Compound & Symmetry & Case & expt. & Functional & Remark & Result \\
\hline
sibirskite (CaBO$_2$(OH)) & - & hole carriers & - & HSE06 + spin-orbit coupling & - & Seebeck coefficient at 600 K (doping 1e+18 per cm³) 801 μV/K; Seebeck coefficient at 600 K (doping 1e+19 per cm³) 603 μV/K; Seebeck coefficient at 600 K (doping 1e+20 per cm³) 404 μV/K; Seebeck coefficient at 600 K (doping 1e+21 per cm³) 207 μV/K \\
ThAgPO & P4/nmm & hole carriers & - & r2SCAN + spin-orbit coupling & The undoped crystal's own electrons and holes change the coefficient by 10 μV/K or more up to 10¹⁸ per cm³ at 300 K, up to 10¹⁹ at 600 K and up to 10¹⁹ at 900 K, and the second set's often at heavier doping and lower temperature too. Those values hang on the gap, and on giving electrons and holes the same relaxation time. r2SCAN usually makes a gap too narrow. HSE06 gives these bands a gap of 0.30 eV & Seebeck coefficient at 600 K (doping 1e+18 per cm³) 4 μV/K; Seebeck coefficient at 600 K (doping 1e+19 per cm³) 155 μV/K; Seebeck coefficient at 600 K (doping 1e+20 per cm³) 121 μV/K \\
β-Cu$_2$V$_2$O$_7$ & C2/c & - & refractive index 2.055 (β, at 589 nm) & HSE06 & - & electronic permittivity 4.11; refractive index 2.03; birefringence 0.210; reflectance below the gap 0.115; electronic polarisability 17.7 Å³ per formula unit \\
ZrCuGeAs & P4/nmm & n-type carriers & - & r2SCAN + spin-orbit coupling & The undoped crystal's own electrons and holes change the coefficient by 10 μV/K or more up to 10²¹ per cm³ at 300 K, up to 10²¹ at 600 K and up to 10²¹ at 900 K, and the second set's often at heavier doping and lower temperature too. Those values hang on the overlap, and on giving electrons and holes the same relaxation time. r2SCAN can close a real gap & Seebeck coefficient at 900 K (doping 1e+18 per cm³) -17 μV/K; Seebeck coefficient at 900 K (doping 1e+19 per cm³) -17 μV/K; Seebeck coefficient at 900 K (doping 1e+20 per cm³) -18 μV/K; Seebeck coefficient at 900 K (doping 1e+21 per cm³) -22 μV/K \\
BaAu$_2$P$_4$ & Fddd & - & - & r²SCAN & - & mean on site force constant (Ba) 37 N/m; mean on site force constant (Au) 128 N/m; mean on site force constant (P) 189 N/m \\
Cu3NbTe3S & R3m & holes & - & HSE06 + spin-orbit coupling & - & highest power factor over relaxation time (300 K) 4.4 ×10¹⁰ W/(m K² s); highest power factor over relaxation time (600 K) 14 ×10¹⁰ W/(m K² s); highest power factor over relaxation time (900 K) 25 ×10¹⁰ W/(m K² s) \\
defect chalcopyrite ZnGa$_2$S$_4$ & - & - & - & r²SCAN & - & largest longitudinal e 0.15 C/m²; largest longitudinal d 1.6 pC/N; largest shear d 3.5 pC/N; size of hydrostatic d 0.0 pC/N; largest longitudinal g 21.3 mV m/N; largest thickness coupling k2 0.2 % \\
C$_{14}$H$_{20}$Cl$_2$N$_2$Na$_2$O$_7$S$_2$ & C2 & - & - & r2SCAN+rVV10 and r2SCAN & signs depend on the cell's orientation & piezoelectric strain coefficient (d34) -6.8 pC/N; piezoelectric strain coefficient (d36) 1.8 pC/N \\
CaY2RhO6 & P21/c & - & - & PBEsol+U & without LO-TO splitting & highest zone-center phonon 654 cm⁻¹ \\
MoMn$_2$P$_{12}$ & C2/c & at a temperature of 600 K & - & r²SCAN & - & lattice thermal conductivity 13 W/(m K); isotopically pure lattice thermal conductivity 14 W/(m K); lattice thermal conductivity in 100 nm grains 9.0 W/(m K); lattice thermal diffusivity 5.0 mm²/s; isochoric heat capacity 2.70 MJ/(m³ K); heat capacity weighted anharmonic linewidth percent of frequency 0.56 \\
Li$_4$Ba$_3$As$_4$ & Immm & at a temperature of 300 K & - & r²SCAN & - & cubic forces at classical thermal displacements percent of harmonic 21; four phonon percent of heat carrying phonons scattering 11; tunnelling percent of conductivity 7 \\
ordered W$_{0.5}$Mo$_{0.5}$S$_2$ & P-3m1 & at a temperature of 600 K & - & r2SCAN+rVV10 & - & lattice thermal conductivity within one 100 nm grain (a) 32 W/(m K); lattice thermal conductivity within one 100 nm grain (b) 32 W/(m K); lattice thermal conductivity within one 100 nm grain (c) 0.32 W/(m K) \\
PbS & Pm-3m & hole carriers & - & r2SCAN + spin-orbit coupling & The undoped crystal's own electrons and holes change the coefficient by 10 μV/K or more up to 10²¹ per cm³ at 300 K, up to 10²¹ at 600 K and up to 10²¹ at 900 K, and the second set's often at heavier doping and lower temperature too. Those values hang on the overlap, and on giving electrons and holes the same relaxation time. r2SCAN can close a real gap. HSE06 gives these bands no gap & Seebeck coefficient at 600 K (doping 1e+18 per cm³) 70 μV/K; Seebeck coefficient at 600 K (doping 1e+19 per cm³) 70 μV/K; Seebeck coefficient at 600 K (doping 1e+20 per cm³) 71 μV/K; Seebeck coefficient at 600 K (doping 1e+21 per cm³) 73 μV/K \\
NiP$_2$Se$_6$ & C2 & - & - & HSE06 + spin-orbit coupling & - & undoped conductivity over relaxation time (third, 300 K) 2.2e-05 ×10¹⁸ per Ω m s; undoped conductivity over relaxation time (third, 600 K) 0.016 ×10¹⁸ per Ω m s; undoped conductivity over relaxation time (third, 900 K) 0.21 ×10¹⁸ per Ω m s \\
NiCoRhO$_4$ & P4$_1$22 & - & - & r2SCAN+U & - & magnetic moment 0.3 μB per atom \\
HfNiAu & I4mm & - & - & r²SCAN & - & phonon-limited resistivity at 300 K 14 μΩ cm \\
TlCr$_3$S$_5$ & C2/m & - & - & r²SCAN & - & mean phonon frequency (Tl) 38 cm-1; mean phonon frequency (Cr) 228 cm-1; mean phonon frequency (S) 262 cm-1 \\
Mg3Nb2O8 & Cmce & - & - & r²SCAN & - & rms displacement along one axis at 0 K (Mg) 0.050 Å; rms displacement along one axis at 0 K (Nb) 0.033 Å; rms displacement along one axis at 0 K (O) 0.056 Å \\
SrGeS$_2$ & Pm & - & - & r²SCAN & signs depend on the cell's orientation & piezoelectric strain coefficient (d11) 7.2 pC/N; piezoelectric strain coefficient (d12) -8.0 pC/N; piezoelectric strain coefficient (d13) 0.1 pC/N; piezoelectric strain coefficient (d15) -6.2 pC/N; piezoelectric strain coefficient (d24) -9.4 pC/N; piezoelectric strain coefficient (d26) -6.1 pC/N \\
Na$_3$Ca$_2$BiO$_6$ & Fddd & - & - & r²SCAN & - & isochoric specific heat at 298 K 0.552 J/(g K) \\
VCl$_5$ & P-1 & - & - & r2SCAN+rVV10 & - & mean on site force constant (V) 258 N/m; mean on site force constant (Cl) 98 N/m \\
Ba$_3$Tb$_2$O$_5$Cl$_2$ & I4/mmm & hole carriers & - & HSE06 & - & highest power factor over relaxation time (300 K) 21 ×10¹⁰ W/(m K² s); highest power factor over relaxation time (600 K) 48 ×10¹⁰ W/(m K² s); highest power factor over relaxation time (900 K) 60 ×10¹⁰ W/(m K² s) \\
RhAgTeO6 & P-31c, trigonal & - & - & r²SCAN & - & states at Fermi level with spin-orbit coupling 0.50 per eV per atom \\
BiTeCl & P6$_3$mc & - & - & r²SCAN & signs depend on the cell's orientation & second-harmonic coefficient (d33) 23.7 pm/V; second-harmonic coefficient (d31) 1.05 pm/V \\
BaAlGeF & P4/nmm & holes & - & HSE06 + spin-orbit coupling & - & Seebeck coefficient at 900 K (doping 1e+18 per cm³) 39 μV/K; Seebeck coefficient at 900 K (doping 1e+19 per cm³) 40 μV/K; Seebeck coefficient at 900 K (doping 1e+20 per cm³) 46 μV/K; Seebeck coefficient at 900 K (doping 1e+21 per cm³) 44 μV/K \\
Hg3TeS2 & Cc & holes & - & r2SCAN + spin-orbit coupling & The undoped crystal's own electrons and holes change the coefficient by 10 μV/K or more up to 10¹⁹ per cm³ at 300 K, up to 10²⁰ at 600 K and up to 10²⁰ at 900 K, and the second set's often at heavier doping and lower temperature too. Those values, of which some even have their sign reversed, hang on the gap, and on giving electrons and holes the same relaxation time. r2SCAN usually makes a gap too narrow & highest power factor over relaxation time (300 K) 7.7 ×10¹⁰ W/(m K² s); highest power factor over relaxation time (600 K) 23 ×10¹⁰ W/(m K² s); highest power factor over relaxation time (900 K) 37 ×10¹⁰ W/(m K² s) \\
LiCaP$_3$O$_9$ & P-1 & - & - & r²SCAN & without LO-TO splitting & highest zone-center phonon 1290 cm⁻¹ \\
B2 NiAl & - & - & - & r²SCAN & - & resistivity rise at 300 K 0.37 % per K; resistivity at 77 K 0.76 μΩ cm; resistivity of 8nm wire along best of three axes at 300 K 15 μΩ cm; current weighted mean free path at 300 K 19 nm; Drude lifetime at 300 K 17 fs; electronic thermal conductivity by Wiedemann Franz at 300 K 130 W/(m K) \\
Cu$_2$BeGeS$_4$ & I-42m & - & - & r²SCAN & - & mean phonon frequency (Cu) 127 cm-1; mean phonon frequency (Be) 449 cm-1; mean phonon frequency (Ge) 201 cm-1; mean phonon frequency (S) 283 cm-1 \\
Sr$_4$RhTaO$_8$ & Cmmm & n-type carriers & - & r2SCAN + spin-orbit coupling & - & highest power factor over relaxation time (300 K) 8.9 ×10¹⁰ W/(m K² s); highest power factor over relaxation time (600 K) 17 ×10¹⁰ W/(m K² s); highest power factor over relaxation time (900 K) 28 ×10¹⁰ W/(m K² s) \\
gamma-ZrP (Zr(H$_2$PO$_4$)(PO$_4$)·2H$_2$O) & - & n-type carriers & - & r2SCAN + spin-orbit coupling & The electrons are so heavy that they may hop rather than move in bands, which the calculation assumes & Seebeck coefficient at 900 K (doping 1e+18 per cm³) -820 μV/K; Seebeck coefficient at 900 K (doping 1e+19 per cm³) -621 μV/K; Seebeck coefficient at 900 K (doping 1e+20 per cm³) -423 μV/K; Seebeck coefficient at 900 K (doping 1e+21 per cm³) -228 μV/K \\
ordered Mg$_{0.5}$Hg$_{0.5}$S & R3m & - & - & r²SCAN & - & formation energy -0.9 eV per atom \\